CdHg3Te4 (space group P-43m, cubic) by r2SCAN+rVV10 -> plasmonic quality −ε1/ε2 at 300 nm 0.00